## a regular C-C bond with added N near the interface of SiO2 on the polar faces of 4H-SiC (model 4), 1.1 Å into the 4H-SiC from interface 1, the Si face, (0001), of 4H-SiC against SiO2
r²SCAN results
remark: one site in one model; the passivant doesn't stay bonded at the defect; the defect moves or rebonds away from this site; includes a wider rearrangement of the stack; not checked against measurements
passivation reaction energy (negative if exothermic) exchanging atoms with N2 molecules (Fermi level at mid-gap of 4H-SiC): 1.04 eV
passivation reaction energy (negative if exothermic) from NH3, releasing 3/2 H2 (Fermi level at mid-gap of 4H-SiC): 2.03 eV

## defect complex of an oxygen vacancy and an added nitrogen atom near the a-HfO2/a-In2O3 heterointerface, 5.4 Å into the amorphous HfO2 from interface 1
HSE06 results
remark: one site in one model; a nearby site is lower; a lower state of another sort isn't counted; a lower structure may be missing; the passivant doesn't stay bonded at the defect; includes a wider rearrangement of the stack; an unsure charge correction; not checked against measurements
passivation reaction energy (negative if exothermic) exchanging atoms with N2 molecules (Fermi level at mid-gap of amorphous In2O3): 0.07 eV
passivation reaction energy (negative if exothermic) from NH3, releasing 3/2 H2 (Fermi level at mid-gap of amorphous In2O3): 1.18 eV

## defect complex of an oxygen vacancy and an added nitrogen atom near the a-ZrO2/a-SiO2 heterointerface, 1.2 Å into the amorphous ZrO2 from interface 1
r²SCAN results
remark: one site in one model; the defect moves or rebonds away from this site; a lower structure may be missing; not checked against measurements
passivation reaction energy (negative if exothermic) exchanging atoms with N2 molecules (Fermi level at mid-gap of amorphous ZrO2): 1.77 eV
passivation reaction energy (negative if exothermic) from NH3, releasing 3/2 H2 (Fermi level at mid-gap of amorphous ZrO2): 2.76 eV